Computed values

When the recoil ejection of C from the surface of freestanding 1LG (3.91 nm² cell at 0 K, one run after an energy transfer of 21.82 eV knocks the outermost C outward along the normal, initially 3 C–C bonds to the surface) is calculated with r²SCAN molecular dynamics, the E_kin,⊥ of the C atom at 2.92 fs is 19.66 eV, the E_kin,⊥ of the C atom at 6.14 fs is 14.43 eV, the E_kin,⊥ of the C atom at 9.32 fs is 10.02 eV, the E_kin,⊥ of the C atom at 14.07 fs is 5.85 eV, the E_kin,⊥ of the C atom at 20.46 fs is 3.21 eV and the E_kin,⊥ of the C atom at 27.24 fs is 2.22 eV.